## Co2FeSi in Fm-3m
r2SCAN results
calculated band gap: 0.00 eV

## ZrAg2TeO6 in R-3, rhombohedral
HSE06 results
calculated least direct gap: 3.55 eV
calculated band gap with spin-orbit coupling: 3.41 eV

## FeBa3SbO7 in I4mm, tetragonal
r2SCAN+U results
volume: 15.1 Å³/atom

## GaCo4Fe3 in P4/mmm, tetragonal
r2SCAN results
volume: 11.5 Å³/atom